First-principles data

an isolated pair of neutral Ga and Pb atoms, lowest electronic state found, relative to the separate atoms
functional: scalar-relativistic CCSD(T)
remark: not checked against measurements; lacks spin-orbit coupling, which matters here
interaction energy ΔE_int at 1.1 Å: 134.3 eV
interaction energy ΔE_int at 1.2 Å: 84.70 eV
interaction energy ΔE_int at 1.3 Å: 53.98 eV
interaction energy ΔE_int at 1.4 Å: 34.59 eV
interaction energy ΔE_int at 1.5 Å: 22.14 eV
interaction energy ΔE_int at 1.6 Å: 14.04 eV

InGaZnO4:Ti (R3m) at a doping concentration of 7.7×10²⁰ cm⁻³ (6.25% of Zn replaced), crystal with Ga and Zn in separate layers, periodic array of neutral dopants, at the undoped r2SCAN lattice, site symmetry 3m
functional: r2SCAN
remark: not checked against measurements
interatomic distance from Ti averaged over its first nearest neighbors (1NN): 1.857 Å
d_min(Ti–NN): 1.856 Å
largest distance from Ti to a nearest neighbor: 1.858 Å
distance of Ti from the ideal lattice position: 0.03 Å
average bond length of the replaced host atom before doping: 1.987 Å

elementary step CF3C(O)2CHC(O)O* + * → CF3C(O)2CHCO* + O* on Cu(111)
functional: harmonic transition-state theory on r2SCAN+rVV10//rev-vdW-DF2
remark: the same calculation in rev-vdW-DF2 missed its lab check on barriers
log10 k_fwd (s⁻¹) at 200 °C: 4.2
log10 k_fwd (s⁻¹) at 300 °C: 5.9
log10 k_fwd (s⁻¹) at 400 °C: 7.0
log₁₀(k_−1/s⁻¹), reverse step, per site with θ = 1 for each reacting adsorbate, T = 300 °C: 8.8

amorphous In-Ga-Zn oxide (In:Ga:Zn = 2:1:2), In atom (neighbours O at 2.09, 2.14, 2.17, 2.18, 2.29 and 2.29 Å; nearest metal Ga at 3.10 Å; 4.94 Å from the defect) at an O vacancy (charge +1; the missing O was bonded to 1 In, 1 Ga and 1 Zn; nearest metals Ga at 1.9 Å, Zn at 2.1 Å, Zn at 2.6 Å, In at 3.0 Å and Ga at 3.7 Å)
functional: LAK on r2SCAN geometries
remark: not checked against measurements; a learned potential made the glass; the isotropic part lacks core polarization; this form is never the stable one in HSE06
a_iso(¹¹⁵In): 69.7 MHz
¹¹⁵In A-tensor principal value (smallest by absolute value): 66.2 MHz
principal ¹¹⁵In hyperfine coupling constant of intermediate magnitude: 66.5 MHz
¹¹⁵In hyperfine coupling tensor principal component (largest in magnitude): 76.2 MHz

GaN (space group P6_3mc) doped with 9.2×10²⁰ cm⁻³ of S replacing 2.08% of the N atoms, neutral dopants in a periodic supercell, undoped r2SCAN lattice parameters, without SOC
functional: r2SCAN
remark: not checked against measurements
EF − EC: 1.158 eV

gas-phase ligand-exchange TS for SnCl4 + Al(C2H5)3 → Sn(C2H5)Cl3 + Al(C2H5)2Cl, on the singlet potential energy surface
functional: ωB97X-D3(BJ)
r_Sn–Cl (breaking bond): 2.33 Å
Mayer bond order of the breaking Sn–Cl bond: 0.83
r_Al–C (breaking bond): 2.00 Å
Mayer bond order of the breaking Al–C bond: 0.89
forming Sn–C bond length: 3.01 Å
Mayer bond index for the forming Sn-C bond: 0.19

gaseous MoBr4, name: molybdenum tetrabromide
functional: ωB97M-V without VV10//ωB97X-D3(BJ)
remark: not checked against measurements
electronic contribution to the mean static polarizability: 20.2 Å³

bare Mo(110) surface, inhibitor layer of trimethoxy(phenyl)silane (bound by SiPh(OMe)3 → SiC9H13O3* + ½ H2), 1.54 nm² supercell
functional: r2SCAN+rVV10
remark: this method missed its lab check on layers' densities and losses
coverage-dependent reaction energy per added molecule (0 to 0.7 molecules per nm²): -4.38 eV
coverage-dependent reaction energy per added molecule (0.7 to 1.3 molecules per nm²): -4.01 eV
coverage-dependent reaction energy per added molecule (1.3 to 2 molecules per nm²): -1.07 eV

hydrolysis of Si(NH2)2(OH)-OSiH3 (a SiON cluster model) at the Si-O bond by liquid water, associative mechanism, in pure water, 3 extra water molecules treated explicitly
functional: ωB97M-V/SMD//B3LYP-D4
remark: this method missed its lab check
ΔE(IM3, adduct) relative to separated reactants: -102.3 kJ mol⁻¹
ΔEel(separated reactants → TS4, Si–O scission): -37.6 kJ mol⁻¹
Eel(product complex) − Eel(separated reactants): -88.0 kJ mol⁻¹

monoclinic zirconium oxide in #14, chlorine-yttrium pair (Cl_O–Y_Zr), C1-symmetric defect at the 3-fold O site, q = +4
functional: PBEsol at r2SCAN's lattice
remark: the structure may be metastable in r2SCAN; may depend on the cell's size and k-points
average distance between the defect Cl atom and 2 neighboring O atoms: 1.881 Å

α-cristobalite SiO2(101) with 4.9 Q³ silanols/nm², surface O atom (bonded to Si, and to Si of the adsorbate; 0.1 Å above the adsorbate-free surface's top heavy atom) beside the adsorbed product of the step O-SiH2(NEt2)* → O-SiH2(NHEt)* + CH2=CH2 (earlier: SiH2(NEt2)2 binds at O-H and loses NEt2 as HNEt2), at a coverage of 0.61/nm²
functional: r2SCAN+rVV10
remark: the product may have lower forms
O–Si bond length: 1.60 Å
O–Si bond length to the adsorbate: 1.62 Å

Al2NiSc in #63, r2SCAN-relaxed structure, a < c < b
functional: PBEsol
Sharvin conductance per unit area through the (111) plane: 0.522 ×10¹⁵ S/m²

amorphous InGaZnO_x (In/Ga/Zn molar ratio 1/3/6), Zn atom (bonded to 4 O; 3.96 Å from the defect) at an O vacancy (charge +2; the missing O was bonded to 1 In, 2 Ga and 1 Zn; nearest metals Zn at 2.3 Å, In at 2.6 Å, Ga at 2.8 Å, Ga at 2.9 Å and Ga at 3.1 Å)
functional: LAK on r2SCAN geometries
remark: such values missed their lab check; a learned potential made the glass; the sign means little, as η is near 1
⁶⁷Zn NMR quadrupolar coupling parameter C_Q: -20.4 MHz

gas-phase electron-impact dissociative ionization Ru(NH2) + e⁻ → NH2⁺ + Ru + 2e⁻
functional: ωB97M-V//ωB97X-D3(BJ)
remark: not checked against measurements; an atom's spin-orbit lowering may be too small
minimum energy thermochemically required for the reaction at 0 K: 13.93 eV

gas-phase reaction SiCl(CH3)3 + SiH3OH → Si(CH3)3(OSiH3) + HCl, second reactant: a molecular model of a lone silanol, in its smallest model; surface modeled: silica
functional: ωB97X-D3(BJ)
entropy of activation at 298 K with respect to the free reactants (singlet channel, 1 bar standard state): -172.6 J/(mol K)
zero-point energy correction to the activation enthalpy from separated reactants (singlet pathway): 7.0 kJ mol⁻¹

Al0.75Sc0.25N (wurtzite), O content 6.25% of anion sites, compensating cation vacancies 2.08% of cation sites, (0001) film, 0% biaxial strain, one Al35Sc12N45O3 SQS
functional: r2SCAN
remark: not checked against measurements
a-axis length: 3.225 Å
c: 5.012 Å

cyclo[C(C(CH2)2)CH(O)CHC(C)CHCH](ads) on Ru(0001)
functional: rev-vdW-DF2
remark: this method missed its lab check
formation energy w.r.t. CH4(g) + H2O(g) + H2(g): 8.44 eV

the aqueous cleavage of the Si-Br bond of SiH3-Br by water (helped by HF), 3 further explicit waters, etchant at 1 mol/L, associative path
functional: PBE0-D3(BJ)/SMD//B3LYP-D4
remark: this method missed its lab check; the change with temperature is unreliable; rough, as its top isn't a saddle
log10 of the pseudo-first-order Eyring rate constant per bond in s⁻¹ at 80 °C and 1 mol/L etchant: 7.3

amorphous WO3 with 4.1 OH per nm² (a model of tungsten's native oxide), reaction O-H* + Mo(C6H6)2 → O-Mo(C6H6)(C6H6·H)*, 1.46 nm² cell, gas at 10 Pa
functional: transition-state theory on HSE06-D3(BJ)//r2SCAN+rVV10
remark: r2SCAN+rVV10 missed its lab check on sticking probabilities; a lower path may exist; a spin crossing wasn't calculated; an electron probably moves on adsorption; its electronic state is in doubt; may be too low, as electrons probably enter the slab's coarsely sampled conduction band; one patch of a glass that a learned potential made; the adsorbed molecule is an ion; the path was followed in a higher electronic state; with estimated vibrations
log10 of the forward rate constant from the adsorbed state (s⁻¹) at 250 °C: 1.9

bare (100) face of TiC, reaction MoO2Cl2 → MoOCl2* + O*, in-plane cell area 1.21 nm², pressure of the gas 10 Pa
functional: transition-state theory on rev-vdW-DF2//r2SCAN+rVV10
remark: this method missed its lab check on sticking probabilities; a higher saddle may lie on the way; a structure isn't fully relaxed; the product can fall back, so it assumes a further step that takes 1 s; with estimated vibrations
log₁₀ of the net reaction rate per surface site (s⁻¹) at 150 °C, side reactions ignored: -12.7
log₁₀ of the net reaction rate per surface site (s⁻¹) at 250 °C, side reactions ignored: -10.0
log₁₀ of the net reaction rate per surface site (s⁻¹) at 350 °C, side reactions ignored: -8.1
log₁₀ of the net reaction rate per surface site (s⁻¹) at 450 °C, side reactions ignored: -6.8

ZnF2(110), reaction Zn* + F* + HI(g) → ZnI* + HF(g) at a top Zn atom (originally bonded to 5 F), 1.65 nm² cell
functional: RPBE//r2SCAN+rVV10
remark: not checked against measurements
reaction energy of the ligand's uptake: -0.20 eV

near-interface N dangling bond with three Ga back bonds for Si3N4 on polar-oriented Al0.25Ga0.75N, 1.0 Å from the Si3N4/N-face Al0.25Ga0.75N(000-1) interface (interface 2), on the Al0.25Ga0.75N side
functional: HISS
remark: one site in one model; the same calculation in HSE06 failed its lab check on Si and SiC
Et − Ev (0/-1), Al0.25Ga0.75N: 2.01 eV

single gas-phase pair of neutral Mo and In atoms, lowest state identified, spin-unrestricted SCF
functional: scalar-relativistic LDA
remark: unlike r2SCAN's
net number of unpaired spins at a separation of 2 Å: 3

bare (110) face of NiAl, surface Al atom (bonded to 6 Ni and 2 Al, and to F of the adsorbate; 0.2 Å above the adsorbate-free surface's top heavy atom; one of 2 alike) beside intact adsorbed SiF4, at a coverage of 1.08/nm²
functional: r2SCAN ΔSCF on r2SCAN+rVV10 geometries
remark: its lab check passed, but had no case like this; partly dissociated, with a bond stretched by over 18%; its calibration, in a metal, may not carry over
Al 2p3/2 core-level binding energy (CLBE, Fermi-level reference, aligned to one measured peak): 73.04 eV